| Formula | Space group | Theory | Nearest neighbours (Cu–P) [Å] | Nearest neighbours (Mg–P) [Å] |
|---|---|---|---|---|
| trigonal Cu₂MgP₂ | P3̄m1, No. 164 | r2SCAN | 2.31 | 2.72 |